Calculated properties

At the PBEsol level, Fe2Co3Ge (space group P-3m1) shows a volume of 11.2 Å³/atom.

At the PBEsol level, Cu₂GaBSe₄ (space group Ama2, no. 40) shows a volume of 19.1 Å³/atom.

At the HSE06 level, a (10-10)-oriented film of Y₃Rh₂Au₃ (roughly 12 angstroms thick, using the ordered phase's crystallographic axes) shows a density of states within about 0.2 eV of the Fermi level of 0.337 states/eV per atom.

At the r2SCAN level, SrCa₂Au (space group P4/mmm, no. 123) shows a lattice constant a of 3.757 Å and a lattice constant c of 9.835 Å.

At the HSE06 level, the (100) surface of NbAu4 (space group I4/m) (9.6 Å film) shows a work function of 4.97 eV.

According to HISS, the (010) ordered Mg₀.₂₅Cd₀.₅Zn₀.₂₅O surface (space group C2/m, no. 12) (7.9 Å thick) has a computed smallest direct gap of 1.911 eV.

At the r2SCAN+D3(BJ)-ATM+SOC level, the (10-11) BaCa₂P₂ surface (space group P-3m1, no. 164) (7.2 Å thick) (remark: doubtful: it includes the strain energy of another functional's geometry) shows a surface energy of 0.59 J/m2.

According to r2SCAN, a neutral Ru-on-Ni antisite in BaNiRuGe2 (space group I-4m2) (25-atom cell) has a density of states within about 0.4 eV of the Fermi level of 0.393 states/eV per atom.

According to r2SCAN, CrMn₂Pt (space group P4/mmm, no. 123) (remark: doubtful) has a bulk modulus of 131 GPa.

At the optPBE-vdW level, the (010) surface of Sn5HgSe6 (space group C2/m) (18.8 Å film) shows a computed band gap of 0.00 eV.

At the PET-MAD-S 1.6 (machine-learned potential) level, a neutral Va_Se center (site 6 of 9) in ordered PtSe₁.₈Te₀.₂ (space group P3m1, no. 156) (60-atom supercell, elemental reference states) (remark: doubtful: it includes the strain energy of another functional's geometry) shows a formation energy of 2.18 eV.

At the PBEsol level, K₃Ag₅F₈ (space group Amm2, no. 38) shows a hole mass (harmonic mean over directions) of 2.308 m_e.

At the PBEsol+D3 level, the (11-20) ordered In₀.₆Ga₀.₄P₀.₈Sb₀.₂ surface (space group R3m, no. 160) (6.2 Å thick) shows an ionization potential of 5.09 eV.

According to r2SCAN, zirconium digermanide (ZrGe₂) (space group P2₁/m, no. 11) has an elastic Debye temperature of 412.7 K.

At the DD-PBE0 level, CaHfSiO₅ (space group C2/c, no. 15) shows a computed widest gap near the Fermi level of 7.905 eV and a computed gap between filled and empty levels of 7.905 eV.

At the HISS level, a (001)-oriented film of Ti₃Ni (~8 Å thick, outermost Ni replaced by Cu) shows a work function of 3.90 eV.

According to r2SCAN, a Cd_Hg center in Ca₂HgSn (space group Fm-3m, no. 225) (1 in every 8 substituted) has a substitution energy of 0.49 eV.

According to PBEsol, the (100) CoCu₂Al₄ surface (space group C2/m, no. 12) (12.5 Å thick) has a work function of 4.19 eV.

According to EAM (force field), TiPdAu2 (space group Pmmn) has a shear modulus (Hill average) of 31.51 GPa, a Young's modulus (Hill average) of 88.27 GPa, a Poisson's ratio (Hill average) of 0.401, a longitudinal speed of sound in a polycrystal of 3.761 km/s, a transverse speed of sound in a polycrystal of 1.531 km/s and an elastic Debye temperature of 200.9 K.

According to PBEsol, a neutral Va_Sn center (next to 1 Ag and 6 Au) in Au₅Ag₃In₆Sn₂ (space group Pmm2, no. 25) (32-atom supercell, elemental reference states) (remark: doubtful: this method may have relaxed the cell to another structure than the given one) has a formation energy of 1.32 eV.

According to GAM, the (110) Ba₃Ag₅ surface (space group Cmcm, no. 63) (8.9 Å thick) (remark: doubtful: it includes the strain energy of another functional's geometry) has a surface energy of 0.47 J/m2.

At the PBEsol level, the (100) Mg₃Ge₂ surface (space group P4₃2₁2, no. 96) (5.3 Å thick) (remark: doubtful) shows a density of states within about 0.2 eV of the Fermi level of 0.307 states/eV per atom.

According to r2SCAN+SOC, the (11-20) Ti₄Ru surface (space group R-3m, no. 166) (4.4 Å thick) has a work function of 4.21 eV.

At the optPBE-vdW level, Sc₃RuCoGa₄ (space group P-6, no. 174) shows a density of states within about 0.4 eV of the Fermi level of 0.589 states/eV per atom.

At the PET-OMat-S (machine-learned potential) level, Ti₃Pt₂NiGe₃ (space group P3m1, no. 156) shows a bulk modulus of 146 GPa.

According to HSE06, Nb₄NiInC₂ (space group P-6m2, no. 187) has a density of states within about 0.4 eV of the Fermi level of 0.369 states/eV per atom.

At the LDA (VWN) level, titanium trialuminide (TiAl₃) (space group I4/mmm, no. 139) shows a density of states within about 0.4 eV of the Fermi level of 0.392 states/eV per atom.

According to r2SCAN, Ag4AlGa3Se8 (space group P1) has a formation energy of -0.59 eV/atom.

At the HSE06 level, the (11-20) surface of HgGaSbTe (space group R3m) (4.4 Å film) shows an ionization potential of 5.47 eV.

According to DSH, a Cd_Zn center in ordered Mg₀.₅Hg₀.₂₅Zn₀.₂₅Te (space group P-4m2, no. 115) (1 in every 4 substituted) has a computed widest gap near the Fermi level of 2.201 eV and a computed gap between filled and empty levels of 2.201 eV.

At the HSE06 level, a Ta_Ti center in Ca₄TiN₄ (space group P-1, no. 2) (1 in every 4 substituted) (remark: doubtful: the moment doesn't fit the electron count, so bands are partly filled on this k-mesh) shows a computed widest gap near the Fermi level of 2.021 eV, a computed gap between filled and empty levels of 0.000 eV, a net spin moment of the cell of 0.750 μB and a largest spin moment on one atom of 0.021 μB.

At the HSE06 level, the (001) Hf₂Zr₂N₃ surface (space group C2/m, no. 12) (10.8 Å thick) shows a density of states within about 0.2 eV of the Fermi level of 0.304 states/eV per atom.